[RPBE on rescaled r²SCAN geometries] ruthenium (Ru) (P6_3/mmc, no. 194), pair of off-center substitutional F atoms on Ru sites, periodic simulation cell of 96 sites (remark: the same calculation in r2SCAN missed its lab check on indium's pairs in Cu and Ag; may include binding to the vacancy beside F; the two sharing one site, which wasn't tried, may be lower): binding energy of the lowest-energy configuration found (positive = attractive) = 1.464 eV
[r²SCAN] molybdenum (Mo) (Im-3m, no. 229), complex of an interstitial H atom and a substitutional S_Mo defect, supercell of 108 sites, pair distance 3.76 Å, 1 shared host neighbour, H with 4 neighbouring Mo (remark: not checked against measurements): binding energy (positive for attraction) = 0.073 eV